DFT-LDA gives the (001) surface of MgO (Fm-3m) (8.3 Å film) an IP of 5.51 eV. In the lab, MgO (Fm-3m) shows an ionisation energy of 6.7 eV (MIES).
BLYP gives a neutral Ir vacancy in Nb3Ir (Pm-3n) (32-atom cell, Nb-rich) (remark: doubtful: it includes the strain energy of another functional's geometry) an E_f of 2.69 eV.
GGA-PBEsol predicts that TiVGeSi3 (C2) has a unit-cell parameter a of 4.710 Å, a b of 8.144 Å, a unit cell dimension c of 4.839 Å, a ρ of 5.236 g/cm3, an average nearest-neighbor distance of 2.506 Å and a conventional unit cell angle β of 119.1 degrees.
r2SCAN meta-GGA predicts that In3GaP4(0 1 0) (Cm) (4.1 Å slab) has an average nearest-neighbor distance of 2.395 Å, a separation of the film's two opposite outermost atomic planes of 2.824 Å and a shortest interatomic distance d_min of 2.283 Å.
GGA-PBEsol predicts that ZrPtSi2 (Pmc2_1) has a ΔE_f of -0.66 eV per atom.
GGA-PBE predicts that Zr3Pd4Si2 (P-62m) (remark: doubtful: it includes the strain energy of another functional's geometry) has a ΔE_f of -0.81 eV per atom.
GGA-PBEsol gives a thin (001)-oriented layer of PdAl (thickness: approx. 7 Å) an electron work function of 4.52 eV.
GGA-PBEsol gives the (110) surface of B2 CoFe (Pm-3m) (5.9 Å film) an electron work function of 5.03 eV.
GGA-PBEsol gives NiIn4 (Ccce) a volume per atom of 21.9 Å^3/atom.
GGA-PBEsol predicts that a Ga-on-Al substitution (site 5 of 5) in WMoAl10 (P312) (1/30 substitution) has a density of states within about 0.4 eV of the Fermi energy of 0.198 states/eV per atom.
GGA-PBE predicts that Sc5Ga3O12 (R3) (remark: doubtful) has a reciprocal of the direction-averaged inverse hole effective mass of 1.357 m_0.
r2SCAN meta-GGA gives Sc2AlInO6 (R3) a reciprocal of the direction-averaged inverse hole effective mass of 1.666 m_0.
GGA-PBEsol gives Sn2GeSiO8 (Pm) a conduction-band effective mass of 0.24 m_0.
PBE+D3(BJ) predicts that a two-dimensional structure of SnPtS4 (C2/m) (2-layer-thick film) has a conduction-band effective mass of 0.57 m_0.
vdW-DF2 predicts that Ge substituting for N (next to 3 Al and 1 Sc) in ScAlN2 (P3m1) (1 in 18) has a net spin magnetic moment per cell of 1 μB and a largest local spin magnetic moment μ_spin of 0.465 μB.
GGA-PBE predicts that a F-on-O substitution (next to 1 W) in WMoO6 (P4mm) (1/24 substitution) has a unit-cell parameter a of 5.315 Å and a relative change in volume per atom of 0.085 %.
DFT-LDA gives cesium aluminum bromide(1 0 0) (Pnma) (12.6 Å slab) (remark: doubtful: it includes the strain energy of another functional's geometry) an E_surf of 0.11 J/m2.
GGA-PBE predicts that NbPS(0 0 1) (Immm) (12.0 Å slab) has a density of states within about 0.2 eV of the Fermi energy of 0.316 states/eV per atom.
MACE-MPA-0 (machine-learned potential) predicts that ZrTiCu2(1 1 0) (P4/mmm) (4.4 Å slab) has an E_surf of 1.51 J/m2.
GGA-PBEsol predicts that a neutral O-site vacancy (3-fold site) in hafnium(IV) oxide (Pca2_1) (simulation box of 24 atoms) has a computed widest band gap in the vicinity of the Fermi level of 2.609 eV and a computed energy separation between the highest filled and lowest empty states of 1.185 eV. In the lab, undoped HfO2 (phase not stated) shows a band gap of 6.07 eV.
HSE06@PBE gives silver indium disulfide(0 1 0) (Pna2_1) (12.3 Å slab) a conduction band minimum below the vacuum level of 4.52 eV.
GGA-PBEsol gives AgPdMn2As2(0 0 1) (P-4m2) (19.5 Å slab) (remark: not the ground state) a magnetic moment of 1.39 μ_B/atom.
HSE06@PBE gives the (0 0 1) surface plane of stishovite (silicon(IV) oxide) (P4_2/mnm) (8.1 Å slab) an IP of 8.27 eV. When SiO2 (amorphous) is measured, the ionisation energy is 9.4 eV.
GGA-PBEsol predicts that the (001) surface of TiO2 (Pnma) (13.5 Å film) has an E_surf of 0.79 J/m2. When TiO2 (rutile, P42/mnm) is measured, the mean surface energy is 2.2 J/m² (anhydrous surface).